Computed values

formula	symmetry	case	functional	result
Hf2As2Se	No. 164	-	r²SCAN	DOS within ~0.2 eV of E_F 0.018 states/eV per atom
Sn3Ge2C	No. 119	-2% uniaxial strain parallel to [001]	HSE	DOS within ~0.2 eV of E_F 0.038 states/eV per atom; ΔE vs. the undeformed cell 2.460 meV/atom; σ_uniaxial (tensile > 0) -1.679 GPa
BaN2	No. 15	-	r²SCAN	DOS within ~0.2 eV of E_F 0.476 states/eV per atom
Rh2LiSi2	No. 127	-	GGA-PBEsol	DOS within ~0.2 eV of E_F 0.232 states/eV per atom
In2Te3	No. 167	lattice parameters set to Sc2Te3 values	r²SCAN	DOS within ~0.2 eV of E_F 0.080 states/eV per atom
ordered In0.5Ga0.5S	No. 140	-	LDA	DOS within ~0.2 eV of E_F 0.068 states/eV per atom
BaMgAg2Al2	P-3m1	-	HSE	DOS within ~0.2 eV of E_F 0.392 states/eV per atom
WAl	No. 123	lattice parameters set to TiAl values	LDA	DOS within ~0.2 eV of E_F 0.834 states/eV per atom; average Fermi velocity 5.605 10⁵ m/s